Simulation summary

PET-OMat-S (machine-learned potential) gives SnPb3S3Se in Cm (remark: doubtful: the cell and its end members may not have kept one structure) a mixing energy relative to Pb4S3Se and Sn4S3Se in the C2/m structure of 3.204 meV per atom.